{"formula": "Mo2VSi6", "sg": "C222", "xc": "r2SCAN", "formation energy [eV per atom]": -0.45}